Calculated properties

## Fe2IrAl3 in P4/mmm
r²SCAN results
magnetic moment: 0.21 μB per atom

## Pd2NiF8 in #12, (1 0 0)-oriented surface, 8.9 Å thick film
HISS results
remark: not the ground state; doubtful
magnetic moment: 0.18 μB per atom

## CsFeI3 in #12
SCAN+rVV10 results
magnetic moment: 0.80 μB per atom

## Ti3TaNb, (110) film, about 10 Å thick (on the ordered crystal's own axes), with V for the outermost Nb
PBEsol results
magnetic moment: 0.09 μB per atom

## WCo2Pt in I-4m2, (100) surface, 3.7 Å film
r2SCAN+rVV10 results
magnetic moment: 0.94 μB per atom

## Sc2CoGa, (110) film, about 9 Å thick, with Ru for the outermost Ga
r²SCAN results
magnetic moment: 0.25 μB per atom

## MnHfSb2 in #164
r²SCAN results
magnetic moment: 0.98 μB per atom

## GdCuCd in #189, (10-10)-oriented surface, 6.4 Å thick film
r²SCAN results
magnetic moment: 2.72 μB per atom